DFT results

ScLuSi₂ (Amm2, No. 38) by DFT (LDA) -> average DOS within approximately ±0.2 eV of the Fermi level 0.517 states/eV per atom, mean Fermi velocity ⟨vF⟩ 4.416 10⁵ m/s
CH7F5N6O2S (P-1) by DFT (LDA) (remark: doubtful) -> electron effective mass m* 4.41 m₀
CdIn2HfO6 (P-6m2) by SevenNet-0 (machine-learned potential) -> cell volume per atom 14 Å^3/atom
C7H7IO4 (P-1) by r2SCAN+D4 (remark: doubtful) -> electron effective mass m* 8.95 m₀